{"compound": "Al2MgSe2Te2", "space_group": "C2", "method": "HSE06 hybrid DFT", "K0 [GPa]": 35}
{"compound": "In2Ba3AsP3", "space_group": "Cm", "method": "SevenNet-0 (machine-learned potential)", "K0 [GPa]": 25}
{"compound": "GaKSe2", "space_group": "C2/c", "method": "PET-OMat-S (machine-learned potential)", "K0 [GPa]": 13}
{"compound": "In5AlP2As3Sb", "space_group": "Pm", "method": "PET-OMAD-S (machine-learned potential)", "K0 [GPa]": 56}
{"compound": "CoMn5", "space_group": "P-62m", "method": "PET-OMat-S (machine-learned potential)", "K0 [GPa]": 194}
{"compound": "Mo6Ti", "space_group": "Fmmm", "method": "EAM (force field)", "K0 [GPa]": 230}
{"compound": "MnV2Br6", "space_group": "C2/m", "method": "rVV10", "remark": "not the ground state", "K0 [GPa]": 26}
{"compound": "Ba3Mg3CuAu2", "space_group": "P-62m", "method": "PET-OMAD-S (machine-learned potential)", "K0 [GPa]": 31}